Task: estimate the DFT-r2SCAN result for NiCuSn₂ [P3̄m1].
Answer: net moment 0.00 μB per atom

Task: estimate the DFT-PBEsol result for Zr₃TaN₄ [P4/mmm].
Answer: net moment 0.00 μB per atom

Q: What does DFT-HSE06 give for BeZnSi2As4 [Pc]?
A: The net moment is 0.00 μB per atom.

Task: estimate the r2SCAN+U+rVV10 result for Co₄Mn₉O₂₆ [P3c1].
Answer: net moment 0.74 μB per atom

Task: estimate the DFT-r2SCAN result for Ca₃LaH₉ [Cm].
Answer: net moment 0.00 μB per atom

Task: estimate the DFT-r2SCAN result for pyrochlore Gd₂Sn₂O₇.
Answer: net moment 0.00 μB per atom

Q: What does DFT-r2SCAN give for Co₂OsGe₄Te₂ [Pbca]?
A: The net moment is 0.00 μB per atom.

Task: estimate the DFT-r2SCAN result for Lu₂W₃O₁₂ [Ia3̄d].
Answer: net moment 0.00 μB per atom

Task: estimate the r2SCAN+rVV10 result for KBaCa₃Co₈GaGe₇ [I4mm] (remark: the magnetic order is undecided).
Answer: net moment 0.00 μB per atom

Q: What does r2SCANh give for TlCuMg17Cd5S24 [P1]?
A: The net moment is 0.00 μB per atom.

Task: estimate the r2SCAN+rVV10 result for Mo₂O₅(TeO₃) [P1̄].
Answer: net moment 0.00 μB per atom

Task: estimate the DFT-r2SCAN result for LiNi₈Ga₃O₁₆ [C2].
Answer: net moment 0.07 μB per atom

Q: What does r2SCAN+rVV10 give for CdIn₂GeN₄ [P4̄2m]?
A: The net moment is 0.00 μB per atom.

Q: What does DFT-HSE06 give for BiZnO₃ [R3]?
A: The net moment is 0.00 μB per atom.

Task: estimate the DFT-r2SCAN result for Ag2Ge13O24 [Pm].
Answer: net moment 0.00 μB per atom

Q: What does DFT-HSE06 give for BCT-ZnO?
A: The net moment is 0.00 μB per atom.
In the lab, ZnO (P63mc) shows a saturation moment per atom of 0.0045 μB (298 K, defect-induced, 480 nm sputtered oxygen-tuned film; thicker films diamagnetic, SQUID magnetometry).

Q: What does r2SCAN+U give for AlV₂O₄ [Pmma] (remark: the magnetic order is undecided)?
A: The net moment is 0.00 μB per atom.

Q: What does DFT-r2SCAN give for Ba3ZnO4 [R-3c]?
A: The net moment is 0.00 μB per atom.

Task: estimate the DFT-r2SCAN result for La₆WO₁₂ [R3̄].
Answer: net moment 0.00 μB per atom

Task: estimate the r2SCAN+rVV10 result for Hf₇Pd₈Sn₄Sb₄ [I4̄m2].
Answer: net moment 0.00 μB per atom

Q: What does DFT-r2SCAN give for PbW₂O₈ [P2₁3]?
A: The net moment is 0.00 μB per atom.

Q: What does r2SCAN+rVV10 give for AgGaP₂S₆ [P2₁]?
A: The net moment is 0.00 μB per atom.

Task: estimate the DFT-r2SCAN result for Yb₄ZrN₄ [R3̄m] (remark: the magnetic order is undecided).
Answer: net moment 0.00 μB per atom

Q: What does DFT-r2SCAN give for LiBe2GaSe4 [I-4]?
A: The net moment is 0.00 μB per atom.